Computed values

HSE06 predicts that ordered Cd₀.₂₅Hg₀.₂₅Zn₀.₅S (space group Aem2) has a volume of 23 Å³ per atom.
LDA gives AlGaZn₄O₇ (space group P6₃/mmc) an electron effective mass of 0.25 m_e.